First-principles data

A neutral vacancy on the hafnium sublattice in Hf2Mo4CN5 (space group C2, monoclinic) (periodic cell with 36 atoms) was studied in r2SCAN+SOC, where its average DOS within approximately ±0.4 eV of the Fermi level equals 0.324 states/eV per atom.
The (010) surface of InGaB2As4 (space group P1) (9.2 Å film) was studied in HSE06, where its valence band maximum below the vacuum level equals 5.3 eV.
CoNi3(110) surface (space group P4/mmm, tetragonal) (t_film = 5.2 Å) was studied in vdW-DF2, where its average DOS within approximately ±0.2 eV of the Fermi level equals 1.527 states/eV per atom, its spin polarisation of the electronic states near the Fermi level equals -76.96 % and its maximum atom-resolved spin moment equals 1.887 μ_B.
Lithium at the magnesium position in Mg2RuH4 (space group Cmcm, orthorhombic) (site fraction 1/16) was studied in LDA (remark: doubtful: it includes the strain energy of another functional's geometry), where its substitution energy equals 0.9 eV.